{"compound": "B1 LiCl", "experimental value": "band gap = 9.5 eV (NaCl structure, approximate value)", "method": "HSE06@PBE", "calculated E_gap [eV]": 7.57}
{"compound": "MgZn5S6", "space_group": "P3m1", "method": "HSE06@PBE", "calculated E_gap [eV]": 3.52}
{"compound": "orthorhombic ordered Mg0.5Zn0.5Se", "space_group": "Pmn21", "method": "r2SCAN", "calculated E_gap [eV]": 2.55}
{"compound": "Nd2HgSnO6", "space_group": "P4/mmm", "method": "MS2", "calculated E_gap [eV]": 0.00}